Relaxed structures from a DFT study of Ge on As's site at the B core of the 30° Shockley partial in BAs (F-43m)

They can include metastable forms and reference structures, such as a clean host or a free molecule. Learned potentials proposed many of the starting structures, and made any amorphous part.

The defect in the dipole's cell (As287B288Ge, net moment 0.5 μB), relaxed in r2SCAN:
576
Lattice="18.0959 -16.6167 0.8433 17.1672 16.6167 -0.6945 0 0 13.5337" pbc="T T T"
As 10.553 7.949 -0.266
B 12.527 8.636 -0.168
B 24.258 8.636 -0.213
As 12.543 10.722 -0.151
B 14.578 3.106 -0.057
As 14.526 5.179 -0.114
As 20.398 5.177 -0.095
B 16.482 5.866 -0.092
B 22.337 5.874 -0.139
As 16.463 7.938 -0.106
As 22.317 7.936 -0.149
B 18.419 8.624 -0.102
As 18.423 10.696 -0.079
B 14.521 11.398 -0.086
B 20.376 11.382 -0.098
As 18.509 2.413 -0.02
B 20.444 3.109 -0.048
As 14.574 13.475 -0.018
As 20.401 13.454 -0.043
B 16.548 14.167 0.007
As 16.663 -0.352 0.088
B 12.799 0.333 0.078
B 18.593 0.341 0.067
B 22.65 -2.412 0.224
As 10.905 -0.386 0.152
B 10.939 -2.471 0.256
As 24.713 -5.85 0.377
B 9.051 -5.302 0.401
As 9.052 -3.282 0.396
As 26.682 -3.012 0.412
As 7.089 -5.937 0.497
B 26.685 -5.127 0.468
B 5.175 -2.474 0.606
As 5.226 -0.372 0.74
B 28.706 -2.378 0.766
B 3.343 0.353 0.826
As 34.775 -0.355 0.97
B 32.858 0.353 1.017
As 3.546 2.436 1.008
B 5.551 3.113 1.083
As 28.856 -0.297 1.152
As 5.595 5.192 1.157
B 29.116 3.185 1.295
As 29.14 5.233 1.324
B 7.58 5.857 1.321
B 25.252 5.911 1.443
As 25.239 7.959 1.45
B 9.567 8.663 1.391
As 9.648 2.366 1.5
As 27.182 2.52 1.486
As 11.564 5.171 1.496
As 23.321 5.194 1.539
As 13.515 7.946 1.539
As 21.436 2.42 1.644
B 11.608 3.091 1.566
B 23.36 3.127 1.582
As 17.469 5.175 1.609
B 13.528 5.867 1.558
B 19.416 5.864 1.598
As 19.395 7.932 1.585
B 15.481 8.63 1.582
B 21.342 8.62 1.555
As 15.492 10.706 1.606
As 21.34 10.683 1.574
B 17.456 11.393 1.624
As 8.094 -0.563 1.747
As 25.4 -0.298 1.749
B 21.533 0.348 1.727
As 15.575 2.413 1.661
B 17.519 3.104 1.659
As 17.499 13.468 1.686
B 19.457 14.162 1.676
B 17.75 -13.473 1.845
As 13.748 -0.361 1.804
As 19.601 -0.349 1.761
B 9.904 0.314 1.81
B 15.677 0.342 1.771
As 15.793 -14.172 1.855
As 17.798 -11.401 1.908
B 19.76 -10.711 1.925
B 15.866 -7.944 1.947
As 15.851 -5.876 1.935
B 17.797 -5.184 1.924
As 17.751 -3.113 1.875
B 13.838 -2.433 1.887
B 19.694 -2.422 1.873
B 13.915 -10.698 1.959
As 13.92 -8.636 1.977
As 19.78 -8.635 1.951
B 21.744 -7.949 1.993
As 21.739 -5.869 1.975
B 11.945 -5.211 1.991
B 23.703 -5.173 2.037
As 11.913 -3.143 1.95
As 23.67 -3.092 1.964
B 25.626 -2.362 2.026
As 25.695 -8.659 2.139
B 10.023 -7.981 2.078
As 10.015 -5.932 2.085
B 8.069 -2.57 2.078
As 27.677 -5.852 2.204
B 6.117 -5.255 2.212
As 6.129 -3.202 2.249
B 27.169 0.568 2.173
B 29.663 -5.193 2.374
As 29.704 -3.111 2.446
B 6.346 0.318 2.41
B 31.709 -2.441 2.523
As 2.385 -0.36 2.501
B 0.466 0.351 2.549
As 31.905 -0.355 2.693
B 30.026 0.348 2.776
As 6.554 2.387 2.768
As 30.082 2.452 2.929
B 28.169 5.921 3.036
B 8.577 3.03 3.094
B 26.21 3.284 3.138
As 8.578 5.14 3.058
As 26.208 5.288 3.132
As 10.552 7.954 3.118
B 10.554 5.854 3.152
B 22.343 5.874 3.243
As 22.32 7.936 3.234
B 12.527 8.639 3.217
B 24.265 8.626 3.171
As 12.541 10.726 3.239
As 12.619 2.402 3.306
As 24.327 2.456 3.276
B 14.573 3.103 3.329
B 20.451 3.107 3.335
As 14.524 5.177 3.27
As 20.403 5.176 3.288
B 16.481 5.865 3.291
As 16.463 7.938 3.277
B 18.419 8.625 3.281
As 18.427 10.698 3.303
B 14.518 11.4 3.301
B 20.382 11.385 3.284
As 20.417 13.458 3.337
B 18.614 0.342 3.446
B 24.364 0.366 3.39
As 18.515 2.414 3.362
As 14.564 13.477 3.372
B 16.539 14.168 3.394
As 18.702 -14.175 3.526
B 20.678 -13.476 3.55
As 16.681 -0.351 3.468
As 22.479 -0.338 3.458
B 12.741 0.332 3.482
B 14.849 -13.465 3.574
As 14.881 -11.396 3.63
As 20.733 -11.402 3.618
B 16.831 -10.706 3.61
As 16.843 -8.635 3.634
B 18.797 -7.946 3.638
As 18.785 -5.873 3.625
B 14.869 -5.19 3.627
B 20.74 -5.185 3.647
As 14.826 -3.121 3.581
As 20.695 -3.112 3.589
B 10.925 -2.459 3.644
B 16.761 -2.423 3.554
B 22.643 -2.409 3.612
As 10.809 -0.393 3.557
B 22.71 -10.722 3.68
As 11.004 -8.651 3.745
As 22.734 -8.637 3.701
B 12.944 -7.951 3.681
As 12.931 -5.889 3.672
B 24.708 -7.95 3.798
As 24.714 -5.853 3.763
B 9.027 -5.239 3.79
As 9.014 -3.171 3.789
As 26.703 -3.031 3.798
As 7.088 -5.933 3.881
B 26.691 -5.137 3.853
B 5.205 -2.478 3.987
B 27.229 0.563 3.999
B 28.737 -2.394 4.134
As 5.342 -0.391 4.098
B 3.414 0.343 4.181
As 34.75 -0.355 4.379
As 28.988 -0.321 4.417
B 32.827 0.352 4.431
As 3.559 2.43 4.382
B 5.558 3.107 4.455
As 5.599 5.189 4.536
B 29.135 3.191 4.646
As 27.214 2.512 4.718
As 29.146 5.237 4.697
B 7.583 5.856 4.702
B 9.566 8.664 4.777
As 9.621 2.356 4.889
B 11.595 3.082 4.95
As 11.558 5.165 4.88
As 23.319 5.195 4.931
B 13.525 5.863 4.942
B 25.25 5.914 4.855
As 13.514 7.943 4.922
As 25.239 7.961 4.852
B 21.34 8.618 4.938
As 25.525 -0.282 5.011
As 15.578 2.413 5.042
As 21.431 2.42 5.036
B 17.521 3.104 5.041
B 23.355 3.13 4.972
As 17.47 5.175 4.991
B 19.417 5.864 4.979
As 19.394 7.931 4.968
B 15.481 8.628 4.964
As 15.494 10.704 4.989
As 21.337 10.68 4.959
B 17.459 11.391 5.005
B 15.688 0.341 5.141
B 21.514 0.347 5.138
As 17.504 13.466 5.064
B 19.464 14.162 5.053
As 15.785 -14.173 5.247
B 17.745 -13.473 5.234
As 13.765 -0.36 5.168
As 19.59 -0.349 5.164
B 9.796 0.301 5.248
As 17.796 -11.4 5.293
B 13.918 -10.695 5.339
B 19.759 -10.709 5.31
As 19.78 -8.633 5.335
B 15.867 -7.943 5.331
As 15.851 -5.876 5.32
B 17.797 -5.185 5.309
As 11.917 -3.144 5.327
As 17.75 -3.114 5.259
As 23.684 -3.08 5.345
B 13.841 -2.432 5.265
B 19.693 -2.422 5.258
As 13.922 -8.634 5.361
B 21.746 -7.945 5.378
As 10.017 -5.934 5.449
As 21.743 -5.865 5.359
B 11.947 -5.212 5.369
B 23.71 -5.165 5.42
B 25.653 -2.348 5.388
As 25.695 -8.659 5.524
B 10.023 -7.982 5.451
B 8.042 -2.563 5.546
As 27.673 -5.849 5.598
B 6.112 -5.26 5.6
As 6.115 -3.211 5.649
B 29.657 -5.186 5.766
As 29.692 -3.101 5.848
B 31.69 -2.434 5.916
As 8.034 -0.559 5.911
As 2.415 -0.361 5.861
B 6.233 0.335 5.851
B 0.497 0.351 5.914
As 31.807 -0.341 6.11
B 29.855 0.38 6.202
As 6.528 2.398 6.163
As 30.032 2.464 6.32
As 8.573 5.142 6.444
B 28.175 5.909 6.418
B 8.566 3.035 6.482
B 26.27 3.116 6.511
As 26.242 5.199 6.508
B 10.552 5.852 6.534
As 10.553 7.949 6.5
B 22.337 5.874 6.628
As 22.317 7.936 6.618
B 12.527 8.637 6.598
B 24.258 8.636 6.554
As 12.542 10.723 6.622
B 24.514 0.384 6.742
As 12.629 2.404 6.685
As 18.509 2.413 6.747
As 24.348 2.44 6.65
B 14.578 3.106 6.71
B 20.444 3.108 6.72
As 14.526 5.179 6.653
As 20.398 5.177 6.672
B 16.482 5.866 6.674
As 16.463 7.938 6.661
B 18.419 8.624 6.665
As 18.423 10.696 6.688
B 14.521 11.399 6.68
B 20.376 11.382 6.669
As 14.574 13.475 6.747
As 20.401 13.454 6.724
As 22.561 -0.339 6.819
B 12.799 0.333 6.845
B 18.593 0.341 6.835
B 16.548 14.167 6.77
As 18.713 -14.175 6.905
B 20.686 -13.478 6.928
B 16.757 -2.424 6.939
As 10.905 -0.385 6.919
As 16.663 -0.352 6.855
B 14.825 -13.471 6.962
As 14.872 -11.399 7.015
As 20.737 -11.404 6.998
B 16.826 -10.709 6.995
As 16.842 -8.636 7.018
B 18.797 -7.946 7.022
As 18.788 -5.872 7.009
B 14.865 -5.19 7.011
B 20.744 -5.182 7.031
As 14.822 -3.12 6.965
As 20.702 -3.107 6.969
B 10.939 -2.471 7.023
B 22.654 -2.411 6.995
B 22.712 -10.725 7.061
As 10.998 -8.651 7.128
As 22.735 -8.639 7.084
B 12.941 -7.954 7.065
As 12.925 -5.89 7.056
As 24.713 -5.85 7.15
B 24.707 -7.949 7.182
B 9.051 -5.302 7.168
B 26.685 -5.127 7.245
As 9.052 -3.282 7.163
As 26.68 -3.011 7.195
As 7.089 -5.937 7.264
B 5.175 -2.474 7.373
B 28.707 -2.378 7.543
As 5.226 -0.372 7.507
B 3.343 0.353 7.593
As 34.775 -0.355 7.736
B 32.858 0.353 7.785
As 3.546 2.436 7.774
B 5.55 3.113 7.849
As 28.854 -0.298 7.926
As 5.594 5.192 7.925
B 29.115 3.185 8.063
As 29.14 5.233 8.091
B 7.579 5.858 8.087
B 25.252 5.911 8.21
As 25.239 7.959 8.217
B 9.569 8.662 8.153
As 9.647 2.366 8.266
As 27.182 2.519 8.253
B 11.607 3.092 8.332
B 23.362 3.126 8.349
As 11.563 5.172 8.262
As 23.322 5.192 8.306
B 13.528 5.867 8.325
As 13.514 7.947 8.307
B 15.481 8.63 8.348
B 21.342 8.62 8.322
As 21.34 10.683 8.341
As 15.575 2.413 8.428
As 21.436 2.42 8.411
B 17.52 3.104 8.426
As 17.469 5.175 8.376
B 19.416 5.864 8.365
As 19.395 7.932 8.352
As 15.492 10.707 8.374
B 17.456 11.393 8.39
B 19.455 14.162 8.443
As 8.093 -0.563 8.514
As 19.602 -0.349 8.528
As 25.398 -0.302 8.512
B 15.678 0.342 8.538
B 21.535 0.348 8.496
As 17.497 13.468 8.452
As 15.793 -14.172 8.622
B 17.75 -13.473 8.612
As 17.754 -3.113 8.641
B 19.699 -2.422 8.639
As 13.748 -0.36 8.571
B 9.904 0.314 8.577
As 17.798 -11.401 8.675
B 13.915 -10.698 8.726
B 19.76 -10.711 8.692
As 13.92 -8.635 8.744
As 19.78 -8.635 8.718
B 15.866 -7.944 8.714
As 15.852 -5.876 8.702
As 21.743 -5.868 8.743
B 17.798 -5.184 8.691
As 11.913 -3.143 8.717
As 23.68 -3.085 8.728
B 13.838 -2.433 8.654
B 10.023 -7.981 8.845
B 21.744 -7.948 8.761
B 11.945 -5.211 8.758
B 23.705 -5.169 8.808
B 8.068 -2.569 8.845
B 25.628 -2.354 8.805
As 25.695 -8.658 8.908
As 10.015 -5.932 8.852
B 27.164 0.568 8.943
As 27.672 -5.855 8.984
B 6.117 -5.255 8.979
As 6.128 -3.202 9.016
B 29.659 -5.189 9.144
As 29.705 -3.106 9.228
B 6.346 0.318 9.177
B 31.711 -2.443 9.286
As 2.384 -0.36 9.267
B 0.466 0.35 9.316
As 31.904 -0.356 9.46
B 30.027 0.353 9.547
As 6.554 2.387 9.535
As 30.082 2.453 9.696
As 8.577 5.141 9.825
B 28.169 5.921 9.803
B 8.577 3.03 9.861
B 26.21 3.283 9.907
As 26.208 5.287 9.898
B 10.554 5.855 9.919
As 10.551 7.955 9.885
B 24.265 8.626 9.938
As 24.328 2.454 10.043
As 14.523 5.177 10.037
B 22.343 5.873 10.01
As 16.463 7.938 10.044
As 22.32 7.935 10.001
B 12.526 8.64 9.984
B 18.419 8.625 10.048
As 12.539 10.727 10.006
As 12.619 2.403 10.073
As 18.516 2.413 10.129
B 14.573 3.103 10.096
B 20.452 3.107 10.102
As 20.403 5.176 10.055
B 16.48 5.865 10.058
As 18.426 10.698 10.07
B 14.517 11.4 10.068
B 20.381 11.385 10.051
As 14.562 13.478 10.139
As 20.416 13.458 10.104
As 16.681 -0.351 10.235
As 22.482 -0.339 10.225
B 12.741 0.333 10.249
B 18.615 0.342 10.213
B 24.367 0.364 10.158
B 16.537 14.167 10.162
As 18.702 -14.176 10.293
B 14.849 -13.463 10.341
B 20.677 -13.477 10.317
As 14.828 -3.121 10.347
B 16.763 -2.423 10.321
As 10.809 -0.393 10.324
As 14.882 -11.395 10.397
As 20.732 -11.404 10.385
B 16.831 -10.705 10.377
B 22.707 -10.724 10.447
As 16.843 -8.634 10.401
B 12.945 -7.951 10.448
B 18.797 -7.945 10.405
As 12.931 -5.889 10.438
As 18.787 -5.873 10.392
B 14.87 -5.19 10.394
B 20.741 -5.184 10.414
As 20.7 -3.112 10.356
B 10.925 -2.459 10.411
B 22.648 -2.41 10.378
As 11.004 -8.651 10.512
As 22.732 -8.641 10.468
As 24.724 -5.857 10.53
B 24.7 -7.951 10.565
As 7.088 -5.933 10.648
B 9.027 -5.239 10.557
B 26.687 -5.138 10.621
As 9.014 -3.171 10.556
Ge 26.708 -3.029 10.559
B 5.204 -2.478 10.754
B 27.231 0.559 10.77
B 28.727 -2.392 10.908
As 5.341 -0.391 10.865
B 3.414 0.343 10.948
As 34.75 -0.355 11.145
As 3.559 2.43 11.149
As 28.993 -0.323 11.184
B 32.827 0.351 11.198
B 5.557 3.106 11.222
As 5.598 5.189 11.302
B 29.134 3.193 11.413
As 27.214 2.509 11.486
As 29.146 5.237 11.464
B 7.582 5.856 11.469
B 9.568 8.663 11.548
As 11.557 5.166 11.647
B 25.251 5.913 11.622
As 25.239 7.961 11.619
As 9.621 2.357 11.656
B 11.595 3.083 11.717
B 23.356 3.128 11.739
As 23.319 5.194 11.698
B 13.525 5.863 11.709
B 19.417 5.864 11.746
As 13.514 7.943 11.689
As 19.394 7.931 11.735
B 15.481 8.628 11.732
B 21.34 8.618 11.705
As 21.337 10.68 11.726
As 25.527 -0.293 11.778
As 15.578 2.413 11.809
As 21.432 2.42 11.803
B 17.521 3.104 11.807
As 17.47 5.175 11.758
As 15.494 10.704 11.755
B 17.458 11.391 11.772
As 17.503 13.466 11.832
B 19.462 14.161 11.821
As 13.765 -0.36 11.935
As 19.591 -0.35 11.931
B 15.688 0.342 11.907
B 21.515 0.347 11.903
As 15.785 -14.173 12.014
B 17.745 -13.473 12.001
As 17.752 -3.113 12.026
B 13.842 -2.432 12.032
B 19.695 -2.422 12.025
B 9.796 0.302 12.015
As 17.796 -11.4 12.06
B 13.918 -10.695 12.105
B 19.758 -10.709 12.077
As 13.922 -8.634 12.127
As 19.78 -8.633 12.102
B 15.867 -7.943 12.098
B 21.745 -7.945 12.144
As 15.851 -5.875 12.087
As 21.746 -5.864 12.124
B 11.947 -5.212 12.136
B 17.797 -5.184 12.075
As 11.917 -3.144 12.093
As 23.691 -3.075 12.115
B 10.023 -7.982 12.218
As 10.017 -5.934 12.216
B 23.711 -5.164 12.182
B 25.642 -2.348 12.162
As 25.695 -8.659 12.289
B 8.042 -2.563 12.313
As 27.669 -5.854 12.351
B 6.112 -5.26 12.367
As 6.114 -3.211 12.416
B 29.653 -5.185 12.531
As 29.695 -3.096 12.602
As 2.415 -0.361 12.628
B 6.232 0.335 12.618
B 31.69 -2.437 12.688
As 8.034 -0.559 12.678
B 0.497 0.351 12.681
As 31.807 -0.342 12.876
As 6.528 2.398 12.929
B 29.857 0.386 12.962
As 30.034 2.466 13.086
B 8.566 3.035 13.249
As 8.573 5.141 13.211
B 28.175 5.909 13.185
B 26.27 3.116 13.277
As 26.242 5.198 13.275
B 10.553 5.852 13.305
As 24.349 2.44 13.419
B 24.514 0.381 13.502
As 12.629 2.404 13.452
As 22.561 -0.34 13.585
As 18.713 -14.175 13.671
B 14.826 -13.469 13.729
B 20.686 -13.478 13.694
As 14.822 -3.12 13.732
As 20.7 -3.107 13.739
B 16.757 -2.424 13.705
As 14.873 -11.398 13.782
As 20.737 -11.404 13.765
B 16.826 -10.708 13.762
B 22.712 -10.725 13.828
As 16.842 -8.636 13.785
As 22.735 -8.639 13.85
B 12.941 -7.954 13.832
B 18.797 -7.945 13.789
As 12.925 -5.89 13.823
As 18.787 -5.872 13.775
B 14.865 -5.19 13.778
B 20.743 -5.182 13.796
As 10.998 -8.651 13.895
B 24.707 -7.95 13.947
